First-principles data

Task: estimate the HISS result for a Fe(Mo) center in cubic MoNi5 (F-43m) (on 1 of 4 sublattice sites).
Answer: density of states within about 0.4 eV of the Fermi level 0.293 states/eV per atom, spin polarisation near the Fermi level 3.76 %, net spin moment of the cell 18.01 μB and largest spin moment on one atom 3.637 μB

Q: What does DFT (LDA) give for trigonal Os3As2 (P-3m1)?
A: The density of states within about 0.4 eV of the Fermi level is 0.694 states/eV per atom.

Q: What does r²SCAN+SOC give for hexagonal Sc3Sb2Te (P63/mmc)?
A: The density of states within about 0.4 eV of the Fermi level is 0.419 states/eV per atom.

Task: estimate the DFT-PBEsol result for a neutral Vac(Pd) center in cubic V6CoPd (Pm-3) (32-atom simulation cell).
Answer: density of states within about 0.4 eV of the Fermi level 1.224 states/eV per atom